First-principles data

According to r²SCAN, CaLaNiIr (space group #38) has a bulk modulus B of 54 GPa.
According to r²SCAN, CuSb(PO4)2 (space group P21/m) has a stiffness coefficient c44 of 35.7 GPa, a stiffness coefficient c55 of 33.1 GPa, a stiffness coefficient c66 of 22.6 GPa, a stiffness coefficient c15 of -0.6 GPa, a stiffness coefficient c25 of 14.6 GPa and a stiffness coefficient c35 of 15.2 GPa.